## InGaZnO4 (P2/m), Al_Zn-F_i pair, chemically ordered alloy
PBE0 results
remark: F_i can rearrange into a lower defect
association energy for Al_Zn⁺¹ + F_i⁻¹ -> (Al_Zn–F_i)⁰ (> 0 is attractive): 0.75 eV

## rutile SnO2 (P42/mnm), In on Sn's site next to Zn on Sn's site
DFT-HSE06 results
association energy for In_Sn⁻¹ + Zn_Sn⁻¹ -> (In_Sn–Zn_Sn)⁻² (> 0 is attractive): -0.05 eV
association energy for In_Sn⁻¹ + Zn_Sn⁻² -> (In_Sn–Zn_Sn)⁻³ (> 0 is attractive): -0.75 eV